Task: estimate the DFT (r2SCAN) result for Ba6SrCa2 (P-6m2).
Answer: average volume per atom 60.6 Å³/atom

Task: estimate the r2SCAN+U+rVV10 result for Co5(TeO3)4Cl2 (C2/c).
Answer: mh* (∥ b) 4.9 mₑ and hole effective mass at 10° from the normal to the ab plane 21 mₑ